DFT results

FeIn2O4 in I4_1/amd, no. 141, neutral Fe-on-In antisite defect, supercell size: 28 atoms by hybrid DFT (HSE06) → net μ_spin per cell 21 μ_B, maximum atom-resolved spin moment 4.202 μ_B
tetragonal HfO2, substitutional Fe on the Hf site, 25% Fe substitution by DFT-PBEsol → net μ_spin per cell 4 μ_B, maximum atom-resolved spin moment 2.966 μ_B